Within PBEsol+DMFT, the (11-20) surface of CoPt2Ni (R-3m) (4.0 Å film) is found to have a calculated band gap of 0.00 eV.

PdTl₂F₆ (110) (Fm-3m) (film thickness 9.0 Å) was studied in HSE06, where its calculated band gap equals 3.75 eV.

Within r2SCAN-L, Pt₂SnBi (11-20) (P-6m2) (film thickness 4.2 Å) is found to have a calculated band gap of 0.00 eV.

Within HSE06, BeCdSe₂ (I-42d) is found to have a calculated band gap of 2.81 eV.

Na3HoCl6 (P21/c) was studied in MS-B86bl, where its calculated band gap equals 2.42 eV.

Within v2-sregTM, TiSnS₂Se₂ (C2/m) is found to have a calculated band gap of 0.00 eV.

Cd₂HgTe₃ (Pmn2₁) was studied in r2SCAN, where its calculated band gap equals 0.48 eV.

Within r2SCAN, the (100) surface of ErMn2Ge2 (I4/mmm) (5.8 Å film) (remark: doubtful: the cell isn't fully relaxed) is found to have a calculated band gap of 0.00 eV.

Within HSE06, the (100) surface of MgS (P42/mnm) (10.2 Å film) is found to have a calculated band gap of 4.60 eV.

BiAlO₃ (001) (Pcca) (film thickness 14.7 Å) was studied in HISS+SOC, where its calculated band gap equals 3.11 eV.

MnAl₄ (110) (I4/m) (film thickness 13.2 Å) was studied in WC, where its calculated band gap equals 0.00 eV.

Experiment gives P (A17, Cmce) a band gap of 0.3 eV. Within LDA, P (phosphorus) (P-3m1) is found to have a calculated band gap of 0.00 eV.

Zr₅Rh₄Cu (110) (P4/mmm) (film thickness 4.6 Å) was studied in HSE06, where its calculated band gap equals 0.00 eV.

Within HSE03, Ba₂GeO₂Te₂ (010) (P2₁/m) (film thickness 15.9 Å) is found to have a calculated band gap of 1.59 eV.

Within HSE06, a (101) film of WGe2 (about 12 Å thick) is found to have a calculated band gap of 0.00 eV.

ZrTaO₄ (001) (P2₁/c) (film thickness 10.5 Å) was studied in HSE06, where its calculated band gap equals 0.98 eV.

Ba₆Pd₂Zn (11-20) (P-31m) (film thickness 3.9 Å) was studied in HISS, where its calculated band gap equals 0.00 eV.

Fe₂Ir₂Rh₂Pt₃ (Cm) was studied in LDA (remark: not the ground state), where its calculated band gap equals 0.00 eV.

AgRh3NiPt4 (Fmm2) was studied in HSE06, where its calculated band gap equals 0.00 eV.

Within PBEsol, BaLaNO (Pca2₁) is found to have a calculated band gap of 0.99 eV.

As measured, PbSnS2 (Pnma) has an optical gap of 1.05 eV. PbSnS₂ (Pmmn) was studied in r2SCAN, where its calculated band gap equals 0.00 eV.

Within HSE06, TbAu₂Si₂ (I4/mmm) is found to have a calculated band gap of 0.00 eV.

MnGeO3 (C2/c) was studied in r2SCAN (remark: not the ground state), where its calculated band gap equals 0.76 eV.

Within r2SCAN+D3(BJ), a free-standing 2D crystal of SrH₂S₂ (P-3m1) (1-layer slab) is found to have a calculated band gap of 4.57 eV.